According to ωB97M-V//ωB97X-D3(BJ), the electron-induced dipolar dissociation of gaseous InCl(OH)2 into Cl⁻ and In(OH)2⁺ (remark: not checked against measurements) has a thermodynamic energy threshold E_thr at 0 K of 7.90 eV. At the PBE0-D3(BJ)//ωB97X-D3(BJ) level, the gas-phase dissociative ionization e⁻ + AlCl(OSiMe3) → Al(OSiMe3) + Cl⁺ + 2 e⁻ (remark: not checked against measurements) shows a thermodynamic energy threshold E_thr at 0 K of 16.07 eV. According to r²SCAN-D4//ωB97X-D3(BJ), the gas-phase dissociative electron attachment e⁻ + SiH2=NH → SiH2⁻ + NH (parent molecule: silanimine) (remark: not checked against measurements) has a thermodynamic energy threshold E_thr at 0 K of 3.33 eV. According to CCSD(T)//ωB97X-D3(BJ), the gas-phase dissociative electron attachment e⁻ + TiEtCl3 → TiEtCl2 + Cl⁻ (remark: not checked against measurements; some of this molecule's thresholds have a large triples correction) has a thermodynamic energy threshold E_thr at 0 K of 0.83 eV. At the PBE0-D3(BJ)//ωB97X-D3(BJ) level, the gas-phase dissociative ionization e⁻ + SiH(OEt) → Si(OEt) + H⁺ + 2 e⁻ (remark: not checked against measurements) shows a thermodynamic energy threshold E_thr at 0 K of 16.65 eV. According to PBE0-D3(BJ)//ωB97X-D3(BJ), gas-phase negative ion formation via e⁻ + VH2 → VH⁻ + H (remark: not checked against measurements) has a thermodynamic energy threshold E_thr at 0 K of 1.87 eV. According to PBE0-D3(BJ)//ωB97X-D3(BJ), the electron-induced dipolar dissociation of gaseous CF2CFCF2 into F⁻ and CF2CFCF⁺ (parent molecule: pentafluoroallyl radical) (remark: not checked against measurements) has a thermodynamic energy threshold E_thr at 0 K of 10.13 eV. At the ωB97M-V//ωB97X-D3(BJ) level, dissociative electron attachment to gas-phase GeH2(GeH3) yielding H⁻ and GeH(GeH3) (remark: not checked against measurements) shows a thermodynamic energy threshold E_thr at 0 K of 1.66 eV. At the B2GP-PLYP-D3(BJ)//ωB97X-D3(BJ) level, the gas-phase dissociative electron attachment e⁻ + GaCp → Ga + Cp⁻ (remark: not checked against measurements) shows a thermodynamic energy threshold E_thr at 0 K of 1.90 eV. At the B2GP-PLYP-D3(BJ)//ωB97X-D3(BJ) level, the gas-phase dissociative electron attachment e⁻ + styrene → Ph + C2H3⁻ (remark: not checked against measurements) shows a thermodynamic energy threshold E_thr at 0 K of 4.36 eV. According to CCSD(T)//ωB97X-D3(BJ), the TiHCl + Cl⁺ + 2e⁻ channel in the electron ionization of gas-phase TiHCl2 (remark: not checked against measurements) has a thermodynamic energy threshold E_thr at 0 K of 17.67 eV. At the r²SCAN-D4//ωB97X-D3(BJ) level, the gas-phase dissociative ionization e⁻ + Mo(CO)(CNMe) → Mo(CO) + CNMe⁺ + 2 e⁻ (CNMe: methyl isocyanide) (remark: not checked against measurements; a ground state's spin is unsure) shows a thermodynamic energy threshold E_thr at 0 K of 13.04 eV. According to PBE0-D3(BJ)//ωB97X-D3(BJ), the gas-phase dissociative ionization e⁻ + Mo(NtBu)2 → Mo(NtBu)⁺ + NtBu + 2 e⁻ (remark: not checked against measurements; a ground state's spin is unsure) has a thermodynamic energy threshold E_thr at 0 K of 10.45 eV. According to r²SCAN-D4//ωB97X-D3(BJ), the electron-induced dipolar dissociation of gaseous OsOCl into Cl⁻ and OsO⁺ (remark: not checked against measurements; a ground state's spin is unsure) has a thermodynamic energy threshold E_thr at 0 K of 9.96 eV. At the ωB97M-V//ωB97X-D3(BJ) level, the gas-phase dissociative electron attachment e⁻ + HfF(NMe2) → HfF⁻ + NMe2 (remark: not checked against measurements) shows a thermodynamic energy threshold E_thr at 0 K of 3.84 eV. According to B2GP-PLYP-D3(BJ)//ωB97X-D3(BJ), the TiH2 + O⁺ + 2e⁻ channel in the electron ionization of gas-phase Ti(O)H2 (remark: not checked against measurements) has a thermodynamic energy threshold E_thr at 0 K of 20.87 eV. According to r²SCAN-D4//ωB97X-D3(BJ), gas-phase negative ion formation via e⁻ + WOBr3 → WOBr2⁻ + Br (remark: not checked against measurements) has a thermodynamic energy threshold E_thr at 0 K of 1.50 eV. According to r²SCAN-D4//ωB97X-D3(BJ), the gas-phase dissociative ionization e⁻ + PGMEA → CH3OCH2C(CH3)OC(O)CH3 + H⁺ + 2 e⁻ (parent molecule: 1-methoxy-2-propyl acetate) has a thermodynamic energy threshold E_thr at 0 K of 17.50 eV. At the B2GP-PLYP-D3(BJ)//ωB97X-D3(BJ) level, the gas-phase dissociative electron attachment e⁻ + LaCl2(OiPr) → LaCl(OiPr) + Cl⁻ (remark: not checked against measurements) shows a thermodynamic energy threshold E_thr at 0 K of 1.72 eV. At the PBE0-D3(BJ)//ωB97X-D3(BJ) level, the gas-phase dissociative electron attachment e⁻ + nOctSH → CH3CH2CH2CH2CH2CH2CH2CH2 + SH⁻ (parent molecule: 1-octanethiol) (remark: not checked against measurements) shows a thermodynamic energy threshold E_thr at 0 K of 0.91 eV. At the B2GP-PLYP-D3(BJ)//ωB97X-D3(BJ) level, the electron-induced dipolar dissociation of gaseous Ti(O)H into O⁻ and TiH⁺ (remark: not checked against measurements) shows a thermodynamic energy threshold E_thr at 0 K of 12.32 eV. At the PBE0-D3(BJ)//ωB97X-D3(BJ) level, the gas-phase dissociative ionization e⁻ + AlMe2(OMe) → AlMe(OMe) + CH3⁺ + 2 e⁻ (remark: not checked against measurements) shows a thermodynamic energy threshold E_thr at 0 K of 13.36 eV. According to B2GP-PLYP-D3(BJ)//ωB97X-D3(BJ), the gas-phase dissociative ionization e⁻ + Sn(OAc)2 → Sn(OAc) + OAc⁺ (rearranged) + 2 e⁻ (remark: not checked against measurements) has a thermodynamic energy threshold E_thr at 0 K of 11.80 eV. At the ωB97M-V//ωB97X-D3(BJ) level, the gas-phase ion-pair formation e⁻ + Ru(MeCp)2 → Ru(MeCp)⁺ + MeCp⁻ + e⁻ (remark: not checked against measurements) shows a thermodynamic energy threshold E_thr at 0 K of 9.81 eV. At the B2GP-PLYP-D3(BJ)//ωB97X-D3(BJ) level, the gas-phase dissociative electron attachment e⁻ + Ni(C2Me2)(CO)3 → Ni(C2Me2)(CO)2⁻ + CO (C2Me2: 2-butyne) (remark: not checked against measurements; the double hybrid and the other functionals disagree) shows a thermodynamic energy threshold E_thr at 0 K of 1.33 eV. At the PBE0-D3(BJ)//ωB97X-D3(BJ) level, the gas-phase ionizing electron–PH(SiH3) collision yielding H + P(SiH3)⁺ + 2e with the ion in a rearranged structure (remark: not checked against measurements) shows a thermodynamic energy threshold E_thr at 0 K of 11.21 eV. According to ωB97M-V//ωB97X-D3(BJ), the gas-phase dissociative ionization e⁻ + RhCp(chd) → RhCp + chd⁺ + 2 e⁻ (chd: 1,3-cyclohexadiene) (remark: not checked against measurements) has a thermodynamic energy threshold E_thr at 0 K of 11.04 eV. According to PBE0-D3(BJ)//ωB97X-D3(BJ), the gas-phase dissociative ionization e⁻ + SnMe3(GeH3) → SnMe3⁺ + GeH3 + 2 e⁻ (remark: not checked against measurements) has a thermodynamic energy threshold E_thr at 0 K of 9.06 eV. At the r²SCAN-D4//ωB97X-D3(BJ) level, dissociative electron attachment to gas-phase RuH(CO)2 yielding H⁻ and Ru(CO)2 (remark: not checked against measurements) shows a thermodynamic energy threshold E_thr at 0 K of 1.99 eV. At the B2GP-PLYP-D3(BJ)//ωB97X-D3(BJ) level, the WOF + F⁺ + 2e⁻ channel in the electron ionization of gas-phase WOF2 (remark: not checked against measurements) shows a thermodynamic energy threshold E_thr at 0 K of 23.57 eV. At the PBE0-D3(BJ)//ωB97X-D3(BJ) level, the gas-phase electron–SiCl3I collision process yielding the SiCl2I⁺ fragment ion, a neutral Cl atom and 2 free electrons (remark: not checked against measurements) shows a thermodynamic energy threshold E_thr at 0 K of 12.11 eV. At the r²SCAN-D4//ωB97X-D3(BJ) level, electron-impact ion-pair formation from gas-phase CHF2CF2CH2F giving rearranged CHF2CF2CH2⁺ and F⁻ (parent molecule: 1,1,2,2,3-pentafluoropropane) (remark: not checked against measurements) shows a thermodynamic energy threshold E_thr at 0 K of 9.15 eV.